Calculated properties

Q: What does DFT-PBE give for ordered W$_{0.25}$Mo$_{0.75}$N (space group P2/m) (remark: doubtful: the cells may differ in a second way, such as a distortion that only some of them made, so their differences needn't come from the stated change)?
A: The volume is 10 Å³/atom.

Q: What does DFT-PBE give for Sm$_3$Co$_2$In$_9$ (space group C2/m)?
A: The formation energy is -0.2 eV/atom.

Q: What does DFT-PBEsol give for RbLaSn2S6 (space group P4/mmm)?
A: The formation energy is -0.9 eV/atom.

Task: estimate the SevenNet-0 (machine-learned potential) result for Zr$_2$HfSe$_6$ (space group P$\bar{3}$m1).
Answer: volume 24 Å³/atom